First-principles data

r2SCAN+rVV10 run on W(110) (clean surface), surface W atom (bonded to 10 W, and to Cl and Ti of the adsorbate; 0.1 Å above the adsorbate-free surface's top heavy atom; one of 3 alike) beside the adsorbed product of the step TiCl4 → TiCl3* + Cl*, coverage 0.88 per nm² (remark: the product may have lower forms) finished: smallest bond length d(W–W) = 2.71 Å, longest W–W bond length = 3.24 Å, d(W–Cl_ads) = 2.51 Å, d(W–Ti_ads) = 2.97 Å